Calculated properties

Formula	Space group	Theory	Result
Pd2BaAs2	P4/nmm	r²SCAN	per-atom electron population of the occupied Ba(5p) states 6.0; occupied Ba 5p band centre relative to E_F -13.17 eV; per-atom electron population of the occupied Pd(4d) states 9.3; occupied Pd 4d band centre relative to E_F -3.17 eV; per-atom electron population of the occupied As(4s) states 1.7; occupied As 4s band centre relative to E_F -11.01 eV
UY2Rb2Se6	C2/m	r2SCAN+rVV10	per-atom electron population of the occupied Rb(4p) states 6.0; centre of gravity of the occupied Rb 4p states with respect to the top of the valence band -11.18 eV; per-atom electron population of the occupied Y(4d) states 1.7; per-atom electron population of the occupied U(6d) states 2.4; per-atom electron population of the occupied U(5f) states 2.9; centre of gravity of the occupied U 5f states with respect to the top of the valence band -0.66 eV
RbFeSeS	C2/m	r2SCAN+rVV10	per-atom electron population of the occupied S(3p) states 4.9; centre of gravity of the occupied S 3p states with respect to the top of the valence band -2.70 eV
SbSeBr	Pnma	r2SCAN+rVV10	per-atom electron population of the occupied Sb(5s) states 1.9; centre of gravity of the occupied Sb 5s states with respect to the top of the valence band -8.02 eV; per-atom electron population of the occupied Sb(5p) states 2.4; per-atom electron population of the occupied Se(4p) states 4.3; centre of gravity of the occupied Se 4p states with respect to the top of the valence band -2.48 eV; per-atom electron population of the occupied Br(4p) states 5.4
C6H8O3	P2_1/c	r2SCAN+rVV10	per-atom electron population of the occupied C(2p) states 2.6; centre of gravity of the occupied C 2p states with respect to the top of the valence band -4.48 eV; per-atom electron population of the occupied H(1s) states 0.6; centre of gravity of the occupied H 1s states with respect to the top of the valence band -4.74 eV; per-atom electron population of the occupied O(2p) states 4.6; centre of gravity of the occupied O 2p states with respect to the top of the valence band -3.56 eV
AlZn3Cu4La2	P-4m2	r²SCAN	per-atom electron population of the occupied Zn(3d) states 10; occupied Zn 3d band centre relative to E_F -7.37 eV; per-atom electron population of the occupied Al(3p) states 2.7; occupied Al 3p band centre relative to E_F -2.39 eV
Pt4LaBa5	C2/m	r²SCAN	per-atom electron population of the occupied Ba(5p) states 6.0; occupied Ba 5p band centre relative to E_F -14.04 eV; per-atom electron population of the occupied La(5d) states 2.0; occupied La 5d band centre relative to E_F -2.86 eV; per-atom electron population of the occupied La(4f) states 0.2; occupied La 4f band centre relative to E_F -2.49 eV
SeI2Cl6	C2/c	r2SCAN+rVV10	per-atom electron population of the occupied Se(4p) states 3.0; per-atom electron population of the occupied I(5p) states 4.7; centre of gravity of the occupied I 5p states with respect to the top of the valence band -1.73 eV; per-atom electron population of the occupied Cl(3p) states 5.2; centre of gravity of the occupied Cl 3p states with respect to the top of the valence band -2.99 eV
MnBiLiF6	P-31c	r2SCAN+U	per-atom electron population of the occupied Bi(6s) states 1.9; centre of gravity of the occupied Bi 6s states with respect to the top of the valence band -8.65 eV; per-atom electron population of the occupied Bi(6p) states 0.9; centre of gravity of the occupied Bi 6p states with respect to the top of the valence band -5.64 eV; per-atom electron population of the occupied Mn(3d) states 5.1; centre of gravity of the occupied Mn 3d states with respect to the top of the valence band -1.75 eV
Y3Zn2Ga9	Immm	r²SCAN	per-atom electron population of the occupied Y(4d) states 2.3; occupied Y 4d band centre relative to E_F -2.59 eV; per-atom electron population of the occupied Zn(3d) states 9.9; occupied Zn 3d band centre relative to E_F -7.99 eV; per-atom electron population of the occupied Ga(4s) states 1.1; occupied Ga 4s band centre relative to E_F -7.04 eV
FeCrVNb	F-43m	r²SCAN	per-atom electron population of the occupied Nb(4d) states 4.4; occupied Nb 4d band centre relative to E_F -2.49 eV; per-atom electron population of the occupied V(3d) states 3.8; occupied V 3d band centre relative to E_F -1.90 eV; per-atom electron population of the occupied Cr(3d) states 5.2; occupied Cr 3d band centre relative to E_F -1.81 eV
GaPdNb	P6_3/mmc	r²SCAN	per-atom electron population of the occupied Ga(4p) states 2.3; occupied Ga 4p band centre relative to E_F -3.40 eV
AlGa4Cu3Ca2	P-4m2	r²SCAN	per-atom electron population of the occupied Cu(3d) states 9.7; occupied Cu 3d band centre relative to E_F -3.32 eV; per-atom electron population of the occupied Ga(4s) states 1.3; occupied Ga 4s band centre relative to E_F -6.38 eV; per-atom electron population of the occupied Ga(4p) states 2.7; occupied Ga 4p band centre relative to E_F -2.69 eV
FeVP2O8F2	P-1	r2SCAN+U	per-atom electron population of the occupied Fe(3d) states 5.6; centre of gravity of the occupied Fe 3d states with respect to the top of the valence band -5.87 eV; per-atom electron population of the occupied V(3d) states 2.8; centre of gravity of the occupied V 3d states with respect to the top of the valence band -4.58 eV; per-atom electron population of the occupied P(3p) states 1.0; centre of gravity of the occupied P 3p states with respect to the top of the valence band -5.14 eV
W3Ta4	R-3m	r²SCAN	per-atom electron population of the occupied Ta(5d) states 4.0; occupied Ta 5d band centre relative to E_F -2.01 eV; per-atom electron population of the occupied W(5d) states 4.9; occupied W 5d band centre relative to E_F -2.20 eV
CuZr3Hf3Sb2	P-62m	r²SCAN	per-atom electron population of the occupied Sb(5s) states 1.4; occupied Sb 5s band centre relative to E_F -10.41 eV; per-atom electron population of the occupied Sb(5p) states 3.6; occupied Sb 5p band centre relative to E_F -3.80 eV